L12 Ni₃Mn, B in an interstitial position | r2SCAN | binding energy of a single interstitial B atom 0.41 eV | relaxation volume of one B interstitial 7.5 Å^3 | change in the cell's net magnetic moment due to a single boron interstitial 0.55 μB